BaCu (R-3m), (11-20) surface, 6.6 Å film
functional: HSE06
electronic DOS in a window of about ±0.2 eV centered on the Fermi energy: 0.573 states/eV per atom

Fe10Si, (100)-oriented slab, around 10 angstroms thick, outermost iron swapped out for nickel
functional: optB88-vdW
electronic DOS in a window of about ±0.2 eV centered on the Fermi energy: 0.985 states/eV per atom
spin polarisation in the vicinity of the Fermi level: -26.40 %
maximum spin magnetic moment on a single atom: 2.810 μ_B

orthorhombic AuAg4In(100) (Cmmm, #65), film thickness 4.1 Å
functional: PBEsol
remark: doubtful
electronic DOS in a window of about ±0.2 eV centered on the Fermi energy: 0.409 states/eV per atom

orthorhombic Hf2TaMoSi2(100) (Pmn21, #31), film thickness 3.5 Å
functional: EV93
electronic DOS in a window of about ±0.2 eV centered on the Fermi energy: 0.892 states/eV per atom

hexagonal HfCu2Al(10-10) (P63/mmc, #194), film thickness 3.6 Å
functional: HSE03
electronic DOS in a window of about ±0.2 eV centered on the Fermi energy: 0.718 states/eV per atom

tetragonal MoIr8(100) (I4/mmm, #139), film thickness 4.1 Å
functional: PBEsol
electronic DOS in a window of about ±0.2 eV centered on the Fermi energy: 1.122 states/eV per atom

hexagonal YCuZn(10-10) (P-62m, #189), film thickness 6.1 Å
functional: r²SCAN+SOC
electronic DOS in a window of about ±0.2 eV centered on the Fermi energy: 0.888 states/eV per atom

monoclinic Zr3Zn4In2 (C2/m, #12)
functional: LDA
electronic DOS in a window of about ±0.2 eV centered on the Fermi energy: 0.465 states/eV per atom

HfTi4N4 (I4/m), (001) surface, 4.2 Å film
functional: rev-vdW-DF2
remark: doubtful
electronic DOS in a window of about ±0.2 eV centered on the Fermi energy: 0.504 states/eV per atom

La2IrPd (P21/m), (010) surface, 4.4 Å film
functional: r²SCAN
electronic DOS in a window of about ±0.2 eV centered on the Fermi energy: 0.668 states/eV per atom

Mn2Pt5Zn, (100)-oriented slab, ~8 Å slab cut parallel to {110} of the cubic parent structure, with Cr occupying the outermost Mn sites
functional: PBEsol
electronic DOS in a window of about ±0.2 eV centered on the Fermi energy: 0.941 states/eV per atom
spin polarisation in the vicinity of the Fermi level: 47.26 %
maximum spin magnetic moment on a single atom: 3.719 μ_B

tetragonal Y3ScIn4(110) (P4/mmm, #123), film thickness 12.9 Å
functional: AM05
electronic DOS in a window of about ±0.2 eV centered on the Fermi energy: 0.810 states/eV per atom

tetragonal WCo2Ni(100) (I-4m2, #119), film thickness 5.3 Å
functional: r²SCAN
remark: doubtful
electronic DOS in a window of about ±0.2 eV centered on the Fermi energy: 0.682 states/eV per atom
spin polarisation in the vicinity of the Fermi level: -18.15 %
maximum spin magnetic moment on a single atom: 1.979 μ_B

ScAgSn (P-6m2)
functional: vdW-DF
electronic DOS in a window of about ±0.2 eV centered on the Fermi energy: 0.579 states/eV per atom
average vF: 4.334 10⁵ m/s

Y2PtSi, (001)-oriented slab, ~7 Å thick, indexed on the ordered crystal's axes, outermost Y replaced by La
functional: HSEsol+SOC
electronic DOS in a window of about ±0.2 eV centered on the Fermi energy: 0.200 states/eV per atom

Sr2Ni4GeSi (P-3m1), (10-10) surface, 7.0 Å film
functional: GAM
electronic DOS in a window of about ±0.2 eV centered on the Fermi energy: 0.791 states/eV per atom